We ran PBE on the (001) surface of fcc Fe in Fm-3m (7.0 Å film) (remark: not the ground state) and found that its work function is 4.7 eV. Measurements on Fe (γ, Fm-3m) find a work function of 4.68 eV (flagged relatively uncertain, photoemission).
We ran PBE0 on a neutral vacant Na site in NaSi2N3 in Cm (36 atoms per supercell) (remark: doubtful) and found that its total spin moment per cell is 0.250 μB and its largest atomic spin magnetic moment is 0.081 μB.